First-principles data

cubic diamond (C), Be–Sn defect pair (Be(C)–Sn(C)), charge +1, spin 1/2, about Cs symmetry, nucleus: Sn with 6 C at 1.97 to 2.28 Å and 1 Be at 2.08 Å, part of the defect, 2.0 Å from the atom with the most spin by PBEsol on HSE06 geometries -> site spin magnetisation (Voronoi-cell integration) 0.028 electrons
beta-Ga₂O₃ (space group C2/m), Ca–vacancy defect pair (Ca(Ga)–v(O)), with the O site 3-coordinated by Ga (⟨d⟩ = 1.91 Å) and the Ga site 6-coordinated by O (⟨d⟩ = 2.00 Å), net spin moment 1 μ_B at q = 0, 0 μ_B at q = -1, q = -1 metastable by r2SCAN (remark: one charge is never the lowest (negative U); the host also self-traps holes; such barriers missed their lab check, and real ones can be far lower) -> height of the crossing point above the initial-state minimum in the configuration coordinate diagram, hole capture at q = -1 0.23 eV, non-radiative hole-capture barrier by Marcus theory, starting from charge state -1 0.27 eV